Simulation summary

| compound | system | theory | remark | result |
|---|---|---|---|---|
| α-cristobalite SiO2(101) with 4.9 single Si-OH groups per nm² | reaction O-Mg(C5H5)* + NH3 → O-Mg(NH2)* + CpH (co-reactant's ligand exchange; following O-H* + MgCp2 → O-Mg(C5H5)* + CpH; the grafted Mg is bonded to one O and one OH of the surface), 1.63 nm² cell | transition-state theory on rev-vdW-DF2//r2SCAN+rVV10 | r2SCAN+rVV10 missed its lab check on barriers | log10 of the surface reaction rate constant in s⁻¹, starting from the adsorbed state, at 400 °C 4.4 |
| NH2-functionalized Si(100)-(2×1) with one NH2/H pair on each dimer, identically oriented throughout the row | reaction N-H* + SiH(NMe2)3 → N-SiH(NMe2)2* + HNMe2 (first ligand exchange), 1.18 nm² cell | transition-state theory on r2SCAN+rVV10 | this method missed its lab check on barriers | base-10 logarithm of the forward reaction rate constant (s⁻¹) from the adsorbed complex at 100 °C -3.9; base-10 logarithm of the forward reaction rate constant (s⁻¹) from the adsorbed complex at 200 °C -0.6; base-10 logarithm of the forward reaction rate constant (s⁻¹) from the adsorbed complex at 300 °C 1.5; base-10 logarithm of the forward reaction rate constant (s⁻¹) from the adsorbed complex at 400 °C 3.0 |
| Si0.5Ge0.5(100), with OH on each dimer's Si and H on its Ge, on alternate sides of the row | etch step (*Ge)(*GeH)(*Si)Si(OH) + H2O(g) + H2O(g) → (*GeH)(*Si)Si(OH)2 + *GeH + H2O(g) (H2O breaking the Si-Ge back bond, with a second H2O as the proton's relay), at the Si that starts bonded to O at 1.66, Si at 2.36, Ge at 2.39 and Ge at 2.47 Å, whose 2.39 Å bond breaks, 1.22 nm² cell | transition-state theory on HSE06-D3(BJ)//r2SCAN+rVV10 with a ωB97M-V cluster correction | r2SCAN+rVV10 missed its lab check on barriers; a higher saddle may lie on the way; a lower path may exist; one random arrangement of the alloy | log10 k (k in s⁻¹, reaction from the adsorbed state, 25 °C) -18.7; log10 k (k in s⁻¹, reaction from the adsorbed state, 250 °C) -6.0; log10 k (k in s⁻¹, reaction from the adsorbed state, 600 °C) 0.7 |
| Ir(111) with 1.0 O per nm² on its terrace | etch step *IrO + *O → IrO2(g) (the Ir is an adatom, and takes O from the terrace), 1.02 nm² cell | transition-state theory on r2SCAN+rVV10 | not checked against measurements; a higher saddle may lie on the way; the products lie above the transition state | lg(k/s⁻¹) for passage over the barrier at 25 °C -4.5; lg(k/s⁻¹) for passage over the barrier at 250 °C 3.0; lg(k/s⁻¹) for passage over the barrier at 600 °C 7.0 |
| NH2/NH-terminated β-Si3N4(0001) (6.0 NH2 nm⁻², 6.0 NH nm⁻²) | reaction N-HfCl3* + NH3 + NH3 → N-HfCl2(NH2)* + NH3·HCl (co-reactant's ligand exchange; following N-H* + HfCl4 → N-HfCl3* + HCl; the grafted Hf is bonded to one N and three NH2 of the surface), 1.50 nm² cell | transition-state theory on HSE06-D3(BJ)//r2SCAN+rVV10 | r2SCAN+rVV10 missed its lab check on barriers; the products lie above the transition state | log10 of the surface reaction rate constant in s⁻¹, starting from the adsorbed state, at 100 °C 1.5; log10 of the surface reaction rate constant in s⁻¹, starting from the adsorbed state, at 200 °C 3.4; log10 of the surface reaction rate constant in s⁻¹, starting from the adsorbed state, at 300 °C 4.6; log10 of the surface reaction rate constant in s⁻¹, starting from the adsorbed state, at 400 °C 5.4 |
| H-precovered 4H-SiC(0001) surface with bilayer steps, bare only where the reaction needs open sites | reaction SiH2Cl* + H* → SiH2* + HCl(g) (elimination from an adsorbed fragment; the group's Cl leaves with the other site's H) at an atom of a step's edge and the lower terrace's nearest (C-SiH2Cl and Si-H), 2.62 nm² cell | transition-state theory on ωB97M-V//r2SCAN+rVV10 | not checked against measurements; the reference surface relaxed to a lower form | log10[k(1100 °C)/s⁻¹] 3.9; log10[k(1350 °C)/s⁻¹] 5.4; log10[k(1600 °C)/s⁻¹] 6.6 |